Calculated properties

Calculations on an O atom (bonded to 2 In and 2 Zn at 1.99 to 2.14 Å) in InGaZnO₄ in the amorphous state (no defects, quench #7) with LAK on r²SCAN geometries (remark: such values missed their lab check; a learned potential made the glass) yield a ¹⁷O C_Q of -2.59 MHz.